DFT results

Within evGW0@r²SCAN, CuPt-ordered GaAlAs2 [R3m] is found to have a theoretical smallest direct gap of 2.012 eV. Within AM05, B2NP [P3m1, No. 156] ((11-20) biaxial strain, ε = +1.5%) is found to have a theoretical smallest direct gap of 0.701 eV.